First-principles data

Crystal	Symmetry	Functional	Remark	Result
CsAl3Sb2Te2	#15	r²SCAN+rVV10	with spin-orbit coupling	formation energy ΔEcp relative to the most competing phases 41 meV/atom
La2AlRhO6	#14	r2SCAN	-	formation energy ΔEcp relative to the most competing phases 24 meV/atom; cohesion energy 6.37 eV/atom
NiAlCrO4	Imma	r²SCAN+U	-	formation energy ΔEcp relative to the most competing phases 32 meV/atom
Hf10TaNbSi20As4	#2	r2SCAN	-	formation energy ΔEcp relative to the most competing phases 25 meV/atom
Nb4Al4Si7C14	#156	r2SCAN	-	formation energy ΔEcp relative to the most competing phases 52 meV/atom
La6Ac2O10NF	#6	r2SCAN	-	formation energy ΔEcp relative to the most competing phases 28 meV/atom; cohesion energy 6.73 eV/atom
Y3BiO6	#206	r2SCAN	with spin-orbit coupling	formation energy ΔEcp relative to the most competing phases 51 meV/atom
Sn5TaO8	#117	r2SCAN	with spin-orbit coupling	formation energy ΔEcp relative to the most competing phases 134 meV/atom
PtTe	#129	r²SCAN+rVV10	-	formation energy ΔEcp relative to the most competing phases 235 meV/atom; DOS at the Fermi level 0.56 per eV per atom
CdIn4As4Te	#12	r²SCAN+rVV10	-	formation energy ΔEcp relative to the most competing phases 95 meV/atom; DOS at the Fermi level 0.13 per eV per atom
KY2Th6Al14Te2	#187	r2SCAN	with spin-orbit coupling	formation energy ΔEcp relative to the most competing phases 41 meV/atom
NaMn5Al4Si5O20(AsO4)	#120	r²SCAN+U	-	formation energy ΔEcp relative to the most competing phases 6 meV/atom
Zn4Be12PoSe15	#8	r²SCANh	with spin-orbit coupling	formation energy ΔEcp relative to the most competing phases 62 meV/atom
MgFeIr2	#123	r2SCAN	with spin-orbit coupling	formation energy ΔEcp relative to the most competing phases 43 meV/atom
Ca4LaIr2ICl	I4/mcm	r2SCAN	-	formation energy ΔEcp relative to the most competing phases 75 meV/atom
Li3Ca2PN4	#4	r2SCAN	-	formation energy ΔEcp relative to the most competing phases -31 meV/atom
Pb2Y4N3	#164	r2SCAN	with spin-orbit coupling	formation energy ΔEcp relative to the most competing phases 127 meV/atom
BiZr31O64	#38	r2SCAN	-	formation energy ΔEcp relative to the most competing phases 33 meV/atom
HfZr3Sn4O12	#7	r2SCAN	-	formation energy ΔEcp relative to the most competing phases 31 meV/atom
GdAlTiO5	#55	r²SCAN+U	-	formation energy ΔEcp relative to the most competing phases -18 meV/atom
NbRuSi2	#62	r2SCAN	-	formation energy ΔEcp relative to the most competing phases 24 meV/atom; cohesion energy 6.16 eV/atom; DOS at the Fermi level 0.41 per eV per atom
CsIn2Te4	#2	r²SCAN+rVV10	-	formation energy ΔEcp relative to the most competing phases 59 meV/atom
Ni6IrZn3Ga2	P1	r2SCAN	-	formation energy ΔEcp relative to the most competing phases 27 meV/atom; DOS at the Fermi level 0.43 per eV per atom
Y6CoV5O24	#22	r²SCAN+U	-	formation energy ΔEcp relative to the most competing phases 45 meV/atom